First-principles data

compound	space group	case	method	result
B2AsP	Pna21	-	HSE06	computed minimum direct band gap 1.82 eV; computed Eg (with SOC) 1.78 eV
RbSeS	P-1	-	r2SCAN+rVV10	compression modulus 14 GPa
Bi12In19ReO48	C2	-	r2SCANh	ΔHf -1.5 eV per atom
Be2Ga5P5Se2	#160	-	HSE06	computed band gap 2.2 eV
LaCuTe2	#14	-	r2SCAN+rVV10	volumetric mass density 6.85 g/cc; ΔE vs. competing phases 45 meV per atom; E_coh per atom 4.53 eV per atom
GaAlTe2	#8	-	optB86b-vdW	average volume per atom 31 Å³ per atom
Ga8SbAs7	C2	-	HSE06	computed Eg (with SOC) 1.04 eV
NaNi2CoO6	#10	(0 0 1) surface plane, spin-restricted	r2SCAN+U+rVV10	ionization potential (IP) 6.4 eV